Computed values

| compound | symmetry | system | functional | remark | result |
|---|---|---|---|---|---|
| diamond cubic silicon | Fd-3m, cubic | Sn-C pair (Sn<sub>Si</sub>–C<sub>i</sub>), charge +1, spin 1/2, about Cs symmetry, nucleus: C with 3 Si at 1.78 to 1.83 Å, part of the defect and with the most spin | DD-PBE0 on HSE06 geometries | sensitive to the k-mesh; rough, as it's sensitive to the k-mesh | isotropic ¹³C hyperfine coupling constant 39.2 MHz; dipolar part of the ¹³C hyperfine interaction, (A∥ − A<sub>iso</sub>)/2 40.5 MHz |
| substitutional N at the O site in amorphous InGaZnO<sub>4</sub> | - | O site originally coordinated by Ga (1.86 Å), Zn (1.97 Å) and In (2.21 Å) | HSE06 hybrid DFT | a learned potential made the glass; not checked against measurements, and a related check on crystals missed; the RPA puts such levels lower in energy; one site in one model | charge-state transition level (+1/-1) under the CBM 0.70 eV |
| SiO<sub>2</sub> on Si(110) | - | Si dangling bond (backed by three Si, a centre of the Pb family) near the interface, 0.9 Å into the Si from interface 1, total charge 0, reaction: Si• + HF → Si-F + H | r2SCAN meta-GGA | one path at one site in one model; the released atom ends up bonded, not free; not checked against measurements | forward activation energy 1.03 eV; reverse energy barrier 1.23 eV; reaction energy, ΔE -0.20 eV |
| gallium zinc oxide (amorphous, 2 Ga per 1 Zn) | - | O atom (bonded to 2 Ga and 1 Zn; 2.64 Å from the defect) at interstitial H (charge +1; as a hydroxyl; nearest metals Ga at 2.4 Å, Zn at 2.5 Å, Ga at 2.7 Å, Ga at 2.8 Å and Zn at 2.8 Å) | HSE06 on r2SCAN geometries | such values missed their lab check; a learned potential made the glass | ¹⁷O quadrupolar coupling constant C_Q 5.65 MHz |
| non-crystalline Al<sub>2</sub>O<sub>3</sub> with 7.2 surface OH groups per square nanometer | - | MoF6 adsorbed on a full inhibitor layer of acetic acid (bound by AcOH + OH* → C2H3O2* + H2O; 5.4 per nm²), less one molecule per cell,, simulation cell cross-section 1.11 nm² | transition-state theory on optB88-vdW//r2SCAN+rVV10 | not checked against measurements; one patch of a glass that a learned potential made; the reference layer relaxed to a lower form; the slab has a lower form; with estimated vibrations | activation energy for molecular desorption from the Arrhenius equation at 400 °C 0.50 eV; log10 of the rate constant for non-dissociative desorption in s⁻¹ at 250 °C 10.5; log10 of the rate constant for non-dissociative desorption in s⁻¹ at 400 °C 11.6; log10 of the rate constant for non-dissociative desorption in s⁻¹ at 550 °C 12.2 |
| gas-phase reaction In(nPr)3 → InH(nPr)2 + propene | - | - | CCSD(T)//PBE0-D3(BJ) | not checked against measurements | enthalpy of reaction at 298 K 92.4 kJ mol⁻¹ |
| monoclinic HfO2 | P21/c | Ni on Hf's site, charge -2, spin 1, about C1 symmetry, nucleus: Ni with 4 O at 1.97 to 2.20 Å, part of the defect and with the most spin | DD-PBE0 on HSE06 geometries | transition-metal guests' couplings missed their lab check; much of the isotropic part may be the PAW potential's error; the orbital term is left out, and may be large | ⁶¹Ni isotropic hyperfine coupling constant a<sub>iso</sub> 71.5 MHz |
| T-phase (P4mm) KNbO<sub>3</sub> (001) layer between two grounded Pt (001) contacts | - | 17 cation planes thick, ending in NbO2, fcc Pt strained to fit the film, abrupt single-domain model, at the interface that the polarization points away from | r2SCAN+rVV10 | not checked against measurements | interface distance d from the film's terminal cations to the electrode's first atomic layer 2.20 Å; vertical buckling in the electrode's terminating layer at the interface 0.00 Å; σ<sub>Bader</sub> (electrode half next to the interface) -0.46 e/nm²; average Bader charge of the film's outermost O atoms -1.14 e; maximum protrusion of film oxygen beyond the film's outermost cations 0.01 Å |
| amorphous oxide with a metal composition of In:Ga:Zn = 2:1:2 | - | In atom (with a share of the trapped electrons; neighbours O at 2.17, 2.17, 2.37, 2.47 and 2.56 Å; nearest metal In at 2.79 Å; 3.9 Å from the defect) at an O vacancy holding one H (charge -1; as H on metal; the missing O was bonded to 1 In, 1 Ga and 1 Zn; nearest metals Ga at 1.9 Å, Zn at 1.9 Å, In at 2.2 Å, In at 3.5 Å and Ga at 3.5 Å) | LAK on r2SCAN geometries | such values missed their lab check, which had only other elements; a learned potential made the glass; it may ionize in a larger cell; metals trap two of the electrons, and in HSE06 such forms are almost never as stable as charge +1 | C_Q (e²qQ/h) of ¹¹⁵In -354 MHz; electric-field-gradient (EFG) asymmetry η 0.59 |
| α-gallium oxide | - | substitutional Cu impurity at the Ga site (Cu<sub>Ga</sub>) | HSE06 hybrid DFT | less sure for a partly filled d or f shell; a charge may not be stable; the host's gap may be too narrow; this method missed its lab check | charge-state transition level (+1/0) referenced to the VBM 0.40 eV; charge-state transition level (+1/0) under the CBM 4.23 eV; charge-state transition level (-1/-2) referenced to the VBM 4.49 eV; charge-state transition level (-1/-2) under the CBM 0.15 eV |
| Si dangling bond (Si₂Ge back-bonds) near the interface of SiO<sub>2</sub> with Si<sub>0.5</sub>Ge<sub>0.5</sub>(001) strained to the Si lattice | - | 0.8 Å into the Si0.5Ge0.5 from interface 2, total charge 0, reaction: Si• + H2O → Si-OH + H | r2SCAN meta-GGA | one path at one site in one model; the released atom ends up bonded, not free; only H's modes are counted; not checked against measurements | ZPE correction to E<sub>a</sub>,fwd with ordinary hydrogen (protium) -0.228 eV; ΔE<sub>ZPE</sub>‡ (forward, D) -0.161 eV; zero-point contribution to the barrier of the back reaction with hydrogen -0.110 eV; change in reverse barrier height due to zero-point energy, D case -0.078 eV; ZPE correction to the reaction energy (H) -0.118 eV; ZPE correction to the reaction energy (D) -0.084 eV |
| gallium zinc oxide (amorphous, 5 Ga per 1 Zn) | - | O atom (bonded to 3 Ga; 3.23 Å from the defect) at an O vacancy holding two H (charge +2; as one H on metal and a hydroxyl; the missing O was bonded to 2 Ga and 2 Zn; nearest metals Ga at 1.8 Å, Zn at 2.2 Å, Ga at 2.3 Å, Zn at 2.5 Å and Ga at 3.2 Å) | r2SCAN meta-GGA | not checked against measurements; a learned potential made the glass; without the cell's charged background, about 0.2 eV higher per unit of positive charge; with the core hole its sign may differ | initial-state O 1s core-level binding energy shift relative to the O average in the defect-free film -0.18 eV; initial-state O 1s core-level binding energy shift relative to the same atom in the defect-free structure 0.25 eV |